HSE gives the (010) surface of Al5As3Sb2 in Cm (4.2 Å film) a theoretical min. direct gap of 2.485 eV.
HISS predicts that the hexagonal Ti6PtTe2(10-10) surface in P-62m, No. 189 (6.2 Å film) has a theoretical band gap of 0.00 eV.
GGA-PBEsol gives AgCd2GaSe4 in Fmm2 a volume per atom of 26.2 A^3/atom.
AM05 predicts that the tetragonal Ru2CuAl3(101) surface in P4/mmm, No. 123 (11.4 Å film) (remark: doubtful: it includes the strain energy of another functional's geometry) has a surface energy of 2.88 J m-2.
vdW-DF3-opt1 predicts that monoclinic HgZn7Se8 in Pm, No. 6 has a theoretical widest DOS gap near the Fermi level EF of 0.520 eV and a theoretical energy gap between occupied and unoccupied states of 0.520 eV.
r2SCAN+rVV10 predicts that tetragonal Ti4NiZn in P4/mmm, No. 123 has a theoretical band gap of 0.00 eV.
LDA gives the monoclinic La2Fe2Al2C(010) surface in C2/m, No. 12 (4.2 Å film) a work function Φ of 3.44 eV.
HSE gives a neutral Ga vacancy (site 2 of 3) in Ga3Al3N5As in P3m1 (48-atom cell, from the pure elements) (remark: doubtful: it includes the strain energy of another functional's geometry) a formation enthalpy of 2.12 eV.